Simulation summary

Formula; Space group; System; Theory; Energy relative to the unstrained cell [meV/atom]; Mean in-plane stress, positive in tension [GPa]
MgTe; Fm-3m; +1% biaxial strain in the (001) plane; DFT (PBEsol); 1.693; 1.050
BaPbLaPO6; #216; +1% biaxial strain in the (001) plane; DFT (PBEsol); 2.236; 2.876